When tetragonal LaMgZn₂Al (#119) is calculated with DFT-r2SCAN, the interband ε2 (3 eV) is 11 and the interband ε2 (5 eV) is 7.5.
We ran DFT-r2SCAN on YSc2AlN (P4/mmm) and found that its interband ε2 (3 eV) is 12 and its interband ε2 (5 eV) is 5.7.